Computed values

ordered MoS$_{0.5}$Se$_{1.5}$ in Pmn2$_1$
functional: PET-OMAD-S+D3(BJ) (machine-learned potential)
volume: 18.1 Å³ per atom

(001) ZnSnSb$_2$ surface in P$\bar{4}$m2, t$_{film}$ = 18.8 Å
functional: GGA-PBEsol
density of states within about 0.2 eV of the Fermi level: 0.288 states/eV per atom

Al$_5$BN$_6$ in P$\bar{6}$2m
functional: r2SCAN+rVV10
remark: doubtful: it includes the strain energy of another functional's geometry
energy of mixing from BN and AlN in the P-6m2 structure: 135.5 meV/atom

Ta2WCN2 in #38, (010) facet, 8.8-Å-thick slab
functional: vdW-DF
density of states within about 0.2 eV of the Fermi level: 0.452 states/eV per atom

antiferrodistortive SrTiO$_3$
functional: SevenNet-0+D3(BJ) (machine-learned potential)
formation energy: -3.28 eV per atom
observed: SrTiO3 (Pm-3m): formation enthalpy -1680.7 kJ/mol (298 K)

V$_2$CoNi$_3$Sn$_2$ in Pn$\bar{3}$m
functional: SCAN
density of states within about 0.4 eV of the Fermi level: 0.905 states/eV per atom
spin polarisation near the Fermi level: 36.68 %
largest spin moment on one atom: 1.620 μB

(100) MgSn surface in Pmmn, t$_{film}$ = 10.6 Å
functional: LDA
surface energy: 0.65 J/m²

AgHgTeI in Pmma
functional: GGA-PBEsol
remark: doubtful
hole mass (harmonic mean over directions): 1.025 m_e

Na$_2$PtC$_2$ in P$\bar{3}$m1, neutral V$_{\mathrm{C}}$ defect, supercell size: 30 atoms, reference: pure elements
functional: r2SCAN+rVV10
formation energy: 4.03 eV

Pb3SSeTe in #156, (11-20) facet, 6.6-Å-thick slab
functional: PET-MAD-S 1.6 (machine-learned potential)
surface energy: 0.48 J/m²

CoSi2 in R-3m, under -1% of biaxial strain in the (111) plane
functional: GGA-PBEsol
lattice constant a: 3.719 Å
lattice constant c: 9.279 Å

HfSi, (100) slab, roughly 14 Å in thickness, outermost Hf sites occupied by Zr
functional: LDA
density of states within about 0.2 eV of the Fermi level: 0.546 states/eV per atom